Calculated properties

## WMoSe2Te2 in P3m1
GGA-PBEsol results
remark: doubtful: it includes the strain energy of another functional's geometry
formation energy: -0.3 eV/atom